Calculated properties

Ge, Ni$_\text{i}$ defect, neutral point defects, number density 1·10²⁰ cm⁻³ by HSE06 (partly with r²SCAN force constants) + T-matrix and Boltzmann transport (remark: the same calculation in r2SCAN missed its lab check; rough, as an atom is too loosely held to be harmonic) → κ$_{L}$ (300 K, boundary MFP 20 nm) 7.10 W/m·K, κ$_{L}$ (300 K, boundary MFP 100 nm) 14.0 W/m·K, κ$_{L}$ (300 K, boundary MFP 1000 nm) 24.7 W/m·K